Simulation summary

a-Si<sub>0.57</sub>Ca<sub>0.43</sub>O<sub>x</sub>N<sub>y</sub> (N/(N+O) = 0.31)
functional: r2SCAN+rVV10
remark: a learned potential made the glass
mass density: 2.888 g/cm^3
modulus of elasticity: 97.170 GPa
mean coordination of the cations: 4.879
average bond length: 2.071 Å
formation energy per atom (E<sub>form</sub>): -2.567 eV atom⁻¹

a-Ge<sub>35</sub>S<sub>13</sub>Te<sub>52</sub>
functional: r2SCAN+rVV10
remark: a learned potential made the glass
mass density: 5.002 g/cm^3
modulus of elasticity: 21.916 GPa
average coordination number Z: 2.680
average bond length: 2.572 Å
formation energy per atom (E<sub>form</sub>): -0.010 eV atom⁻¹

a-Ge<sub>28</sub>Sb<sub>19</sub>Se<sub>27</sub>Te<sub>26</sub>
functional: r2SCAN+rVV10
remark: a learned potential made the glass
mass density: 5.329 g/cm^3
modulus of elasticity: 23.619 GPa
average coordination number Z: 2.860
average bond length: 2.669 Å
formation energy per atom (E<sub>form</sub>): -0.050 eV atom⁻¹

a-Ge<sub>0.0833</sub>Sb<sub>0.3333</sub>Te<sub>0.5833</sub>
functional: r2SCAN+rVV10
remark: a learned potential made the glass
mass density: 5.75 g/cm^3

a-As<sub>31</sub>Ge<sub>24</sub>Se<sub>37</sub>Te<sub>8</sub>
functional: r2SCAN+rVV10
remark: a learned potential made the glass
mass density: 4.66 g/cm^3

amorphous Si93B7 oxynitride with 23% N
functional: r2SCAN+rVV10
remark: a learned potential made the glass
mass density: 2.372 g/cm^3
modulus of elasticity: 91.068 GPa
mean coordination of the cations: 3.888
average bond length: 1.643 Å
formation energy per atom (E<sub>form</sub>): -2.411 eV atom⁻¹

amorphous Si34Se66
functional: r2SCAN+rVV10
remark: a learned potential made the glass
mass density: 3.23 g/cm^3

amorphous Si73Ba21Y6 oxynitride with 60% N
functional: r2SCAN+rVV10
remark: a learned potential made the glass
mass density: 3.76 g/cm^3